First-principles data

Task: estimate the PBEsol result for non-polar orthorhombic (Pbcn) HfO2 with Al on 12.5% of the cation sites and compensating vacancies on 3.12% of the O sites, with the dopants clustered on neighbouring sites (stress-free, Hf28Al4O62 cell) (remark: not checked against measurements).
Answer: shortest edge of the pseudocubic cell 4.883 Å, middle edge of the pseudocubic cell 5.135 Å and longest edge of the pseudocubic cell 5.614 Å

Q: What does PBEsol give for Σ3 (11$\bar{1}$)/($\bar{1}$$\bar{1}$5)[1$\bar{1}$0] asymmetric tilt grain boundary in fcc Ir (remark: the same calculation in r2SCAN missed its lab check)?
A: The grain boundary energy is 1.654 J/m².